crystal  space group  system  functional  remark  result
ordered Ga₀.₄Al₀.₆P₀.₂Sb₀.₈  No. 160  -  PET-OMat-S (machine-learned potential)  -  bulk modulus K 52 GPa
wurtzite CuCl  P63mc  (10-10) surface, 13.2 Å film  DFT (PBEsol)  doubtful: the cells may differ in a second way, such as a distortion that only some of them made, so their differences needn't come from the stated change  electron affinity (EA) 4.0 eV
cubic strontium dichloride  -  (110) facet, 7.3 Å slab  DFT (PBE)  doubtful: it includes the strain energy of another functional's geometry  surface energy 0.3 J/m2
defect chalcopyrite CdIn2Se4  I-4  neutral In-on-Cd antisite, 35-atom cell, from the pure elements  SevenNet-0 (machine-learned potential)  -  defect formation enthalpy ΔH_f -0.1 eV
ordered MoSSe₀.₅Te₀.₅  No. 156  neutral vacancy on the Se sublattice, 24-site supercell, all Δμ = 0 relative to the elemental phases  PBE+D3(BJ)  -  defect formation enthalpy ΔH_f 3.1 eV
ordered GaSe₀.₆₂₅S₀.₃₇₅  -  free-standing 2D crystal  DFT (PBEsol)  doubtful  electron affinity (EA) 3.8 eV
O₄PbRu  No. 113  -  DFT (PBE)  -  near-Fermi-level density of states (DOS, window half-width ≈ 0.4 eV) 0.458 states/eV per atom
ordered PbS₀.₅Se₀.₅  No. 166  -  DFT (PBE)  -  lattice parameter a 4.321 Å; cell parameter along the c axis 21.21 Å
Ca3NAs  Pnma  (001) surface, 10.0 Å film  DFT (PBEsol)  -  electron affinity (EA) 1.6 eV
CuPt  No. 123  (110) facet, 3.9 Å slab  DFT (PBEsol)  doubtful: it includes the strain energy of another functional's geometry  surface energy 2.2 J/m2
NbTe₄W  No. 187  neutral vacancy on the Nb sublattice, periodic cell with 24 atoms  rev-vdW-DF2  -  average outward displacement of the defect's nearest neighbors 0.004 Å; maximum atomic displacement in the host lattice 0.060 Å
Ge₂Si₂TaW  No. 12  -  DFT (PBE)  -  V/N 15 Å3/atom